At the r2SCAN+rVV10 level, TaF5 adsorbed on bare CoSi2(111), ending in a Si-Co-Si trilayer (coverage 0.91 per nm², intact) (remark: partly dissociated, with a bond stretched by over 18%) shows a surface preparation energy (distortion to the adsorption geometry) of 0.27 eV, a molecular deformation energy on adsorption of 5.34 eV, an interaction energy between the distorted adsorbate and distorted surface of -7.21 eV, a nonlocal correlation contribution to the adsorption energy (dispersion) of -0.42 eV, a change in zero-point energy upon adsorption of 0.02 eV and a highest harmonic wavenumber of the adsorbate of 701 1/cm.
According to r2SCAN+rVV10, MgCp2 adsorbed on fluorinated monoclinic HfO2(-111), with 18.3 F per nm² (coverage 0.76 per nm², intact) (remark: partly dissociated, with a bond stretched by over 18%; the surface is metastable, as it has a lower form; a bond of the surface opens) has a surface preparation energy (distortion to the adsorption geometry) of 2.17 eV, a molecular deformation energy on adsorption of 2.06 eV, an interaction energy between the distorted adsorbate and distorted surface of -5.26 eV and a nonlocal correlation contribution to the adsorption energy (dispersion) of -0.40 eV.
At the r2SCAN+rVV10 level, ZrCp(NMe2)3 adsorbed on Ir(111), with a quarter layer of O in fcc hollows (2×2) (coverage 0.98 per nm², intact) shows a surface preparation energy (distortion to the adsorption geometry) of 0.30 eV, a molecular deformation energy on adsorption of 2.09 eV, an interaction energy between the distorted adsorbate and distorted surface of -4.80 eV and a nonlocal correlation contribution to the adsorption energy (dispersion) of -1.28 eV.
At the r2SCAN+rVV10 level, adsorbed NO on an unsupported MoS2 monolayer (coverage 0.72 per nm², intact) shows a surface preparation energy (distortion to the adsorption geometry) of 0.00 eV, a molecular deformation energy on adsorption of 0.00 eV, an interaction energy between the distorted adsorbate and distorted surface of -0.13 eV, a nonlocal correlation contribution to the adsorption energy (dispersion) of -0.09 eV, a change in zero-point energy upon adsorption of 0.02 eV and a highest harmonic wavenumber of the adsorbate of 1917 1/cm.
According to r2SCAN+rVV10, EtI adsorbed on α-cristobalite SiO2(101) with 4.9 single silanols per nm² (coverage 0.61 per nm², intact) has a surface preparation energy (distortion to the adsorption geometry) of 0.07 eV, a molecular deformation energy on adsorption of 0.00 eV, an interaction energy between the distorted adsorbate and distorted surface of -0.58 eV and a nonlocal correlation contribution to the adsorption energy (dispersion) of -0.25 eV.
At the r2SCAN+rVV10 level, NH3 adsorbed on bare IrO2(110) (coverage 0.83 per nm², intact) (remark: the thin slab distorts) shows a surface preparation energy (distortion to the adsorption geometry) of 0.10 eV, a molecular deformation energy on adsorption of 0.02 eV, an interaction energy between the distorted adsorbate and distorted surface of -2.76 eV, a nonlocal correlation contribution to the adsorption energy (dispersion) of -0.19 eV, a change in zero-point energy upon adsorption of 0.15 eV and a highest harmonic wavenumber of the adsorbate of 3527 1/cm.
At the r2SCAN+rVV10 level, benzene adsorbed on TiN(111), with a full layer of O in the places of the next N, and H on one O in three (coverage 1.08 per nm², intact) (remark: an idealized termination) shows a surface preparation energy (distortion to the adsorption geometry) of 0.01 eV, a molecular deformation energy on adsorption of 0.01 eV, an interaction energy between the distorted adsorbate and distorted surface of -0.57 eV and a nonlocal correlation contribution to the adsorption energy (dispersion) of -0.35 eV.
According to r2SCAN+rVV10, HfI4 adsorbed on Co(0001) precovered with 1 ML H in fcc hollows (coverage 1.19 per nm², intact) has a surface preparation energy (distortion to the adsorption geometry) of 0.01 eV, a molecular deformation energy on adsorption of 0.00 eV, an interaction energy between the distorted adsorbate and distorted surface of -0.67 eV, a nonlocal correlation contribution to the adsorption energy (dispersion) of -0.57 eV, a change in zero-point energy upon adsorption of 0.00 eV and a highest harmonic wavenumber of the adsorbate of 218 1/cm.